Calculated properties

In2Ga2As3Sb (space group P3m1), biaxially strained by +0.5% in the (0001) plane
functional: DFT-r2SCAN
energy difference ΔE with respect to the unstrained lattice: 0.520 meV atom⁻¹
avg. in-plane stress (+ = tension): 0.608 GPa

YScO4 (space group Cm), biaxially strained by -1% in the (010) plane
functional: MACE-MPA-0 (machine-learned potential)
energy difference ΔE with respect to the unstrained lattice: 1.462 meV atom⁻¹
avg. in-plane stress (+ = tension): -1.917 GPa

layered hexagonal MgMoN2, uniaxial strain ∥ [0001]: +1%
functional: TM
energy difference ΔE with respect to the unstrained lattice: 1.433 meV atom⁻¹
applied uniaxial stress (σ > 0 for tension): 5.004 GPa

tetragonal SiS2, biaxially strained by +1.6% in the (001) plane
functional: DFT-PBEsol
energy difference ΔE with respect to the unstrained lattice: 0.643 meV atom⁻¹
avg. in-plane stress (+ = tension): 0.359 GPa

Ge2Si (space group Imm2), uniaxial strain ∥ [001]: -4.5%, transverse dimensions constant
functional: TM
remark: doubtful: the cell isn't fully relaxed
energy difference ΔE with respect to the unstrained lattice: 18.45 meV atom⁻¹
applied uniaxial stress (σ > 0 for tension): -6.000 GPa

zinc-blende Si0.5Ge0.5, biaxially strained by +2% in the (110) plane
functional: DFT-PBEsol
energy difference ΔE with respect to the unstrained lattice: 9.551 meV atom⁻¹
avg. in-plane stress (+ = tension): 3.507 GPa

RbLiZnF6 (space group P312), uniaxial strain ∥ [0001]: -1.5%
functional: BEEF-vdW
energy difference ΔE with respect to the unstrained lattice: 0.450 meV atom⁻¹
applied uniaxial stress (σ > 0 for tension): -0.308 GPa

SnGeSi (space group P3m1), under biaxial strain of +2% in the (0001) plane, other dimensions fixed
functional: DFT-HSE06
energy difference ΔE with respect to the unstrained lattice: 10.07 meV atom⁻¹
avg. in-plane stress (+ = tension): 2.986 GPa

In3Ga2P4As (space group Imm2), biaxially strained by -1.5% in the (001) plane
functional: r2SCAN+rVV10
energy difference ΔE with respect to the unstrained lattice: 3.698 meV atom⁻¹
avg. in-plane stress (+ = tension): -1.695 GPa

MgGaTlSe2Te2 (space group C2), +4.5% shear deformation between [001] and [010]
functional: PET-MAD-S 1.6 (machine-learned potential)
energy difference ΔE with respect to the unstrained lattice: 4.193 meV atom⁻¹
τ_shear: 0.971 GPa

SnSi7 (space group P-4m2), +1% biaxial strain in the (001) plane
functional: PET-MAD-S 1.6 (machine-learned potential)
energy difference ΔE with respect to the unstrained lattice: 1.785 meV atom⁻¹
avg. in-plane stress (+ = tension): 1.301 GPa

ordered Sr0.5Ca0.5S (space group P4/mmm), biaxially strained by +3% in the (001) plane
functional: PET-MAD-S 1.6 (machine-learned potential)
energy difference ΔE with respect to the unstrained lattice: 17.77 meV atom⁻¹
avg. in-plane stress (+ = tension): 3.457 GPa

Ti3Pd5 (space group P4/mmm), biaxially strained by -1.5% in the (001) plane
functional: MEAM (force field)
energy difference ΔE with respect to the unstrained lattice: 3.134 meV atom⁻¹
avg. in-plane stress (+ = tension): -2.145 GPa

chalcopyrite CuGaTe2, uniaxial strain ∥ [001]: -0.75%
functional: optB88-vdW
energy difference ΔE with respect to the unstrained lattice: 0.161 meV atom⁻¹
applied uniaxial stress (σ > 0 for tension): -0.300 GPa

HfZr5Rh4Cu2 (space group I4mm), under biaxial strain of +4.5% in the (110) plane, other dimensions fixed
functional: PET-OMat-S (machine-learned potential)
energy difference ΔE with respect to the unstrained lattice: 56.58 meV atom⁻¹
avg. in-plane stress (+ = tension): 10.39 GPa

ZnS (space group R3m), under biaxial strain of +4.5% in the (0001) plane, other dimensions fixed
functional: DFT-PBEsol
energy difference ΔE with respect to the unstrained lattice: 41.13 meV atom⁻¹
avg. in-plane stress (+ = tension): 6.893 GPa

bcc Na, biaxially strained by -0.75% in the (111) plane
functional: rVV10
remark: doubtful: the k-mesh, or the interpolation on it, may be too coarse
energy difference ΔE with respect to the unstrained lattice: 0.411 meV atom⁻¹

Pb3Sn2SeTe4 (space group I4mm), uniaxial strain ∥ [100]: -1.2%
functional: r2SCAN+rVV10
energy difference ΔE with respect to the unstrained lattice: 0.779 meV atom⁻¹
applied uniaxial stress (σ > 0 for tension): -0.640 GPa

In2AlGaAs2Sb2 (space group Pm), biaxially strained by +3% in the (001) plane
functional: DFT-r2SCAN
energy difference ΔE with respect to the unstrained lattice: 17.73 meV atom⁻¹
avg. in-plane stress (+ = tension): 3.100 GPa

MgHgZn2S4 (space group R3m), +1.2% biaxial strain in the (0001) plane
functional: DFT-r2SCAN
energy difference ΔE with respect to the unstrained lattice: 2.274 meV atom⁻¹
avg. in-plane stress (+ = tension): 1.372 GPa

ordered Ga0.2Al0.8N (space group Immm), uniaxial strain ∥ [010]: -1.5%
functional: DFT-r2SCAN
energy difference ΔE with respect to the unstrained lattice: 2.222 meV atom⁻¹
applied uniaxial stress (σ > 0 for tension): -5.565 GPa

CaO (space group P63/mmc), +1.5% biaxial strain in the (0001) plane, other dimensions held
functional: DFT-r2SCAN
energy difference ΔE with respect to the unstrained lattice: 5.352 meV atom⁻¹
avg. in-plane stress (+ = tension): 4.034 GPa

AlB3P4 (space group Cm), biaxially strained by +0.8% in the (010) plane
functional: GFN1-xTB (tight binding)
energy difference ΔE with respect to the unstrained lattice: 1.629 meV atom⁻¹
avg. in-plane stress (+ = tension): 2.263 GPa

InGaPAs (space group R3m), biaxially strained by -3% in the (0001) plane
functional: CHGNet 0.3.0 (machine-learned potential)
energy difference ΔE with respect to the unstrained lattice: 6.663 meV atom⁻¹
avg. in-plane stress (+ = tension): -1.560 GPa